Simulation summary

Q: What does r2SCAN give for Cu4HfO4 [P2/c, no. 13]?
A: The density ρ is 7.24 g/cm³, the energy relative to competing phases is 86 meV per atom and the atomization energy per atom is 5.22 eV per atom.

Task: estimate the r2SCAN result for the (101) facet of Sm4AsS3 [C2/m, no. 12].
Answer: vacuum work function 2.4 eV

Q: What does r2SCAN give for SrCe5Ni3 [R-3m, no. 166]?
A: The E_f is -0.2 eV per atom.

Q: What does r2SCAN give for Cu2Ru2O5 [P4/mmm]?
A: The average volume per atom is 13 A^3/atom.

Q: What does r²SCAN+rVV10 give for Ba2GeO3 [P21/c, no. 14]?
A: The average volume per atom is 19 A^3/atom.

Task: estimate the r2SCAN result for ZrRh4Ir [P4/mmm].
Answer: E_f -0.5 eV per atom

Task: estimate the r2SCAN result for Sr5P2O2 [Pnma, no. 62].
Answer: density ρ 3.96 g/cm³, energy relative to competing phases 86 meV per atom and atomization energy per atom 4.34 eV per atom

Q: What does r2SCAN give for CaTiVCoCu [Cmcm, no. 63]?
A: The maximum on-site magnetic moment is 1.32 Bohr magnetons, the J_s is 0.00 T, the abs((N_↑ − N_↓)/(N_↑ + N_↓)) at E_F is 0.00 % and the energetic preference for ferromagnetism over the lowest-lying alternative ordering is -12 meV per magnetic atom.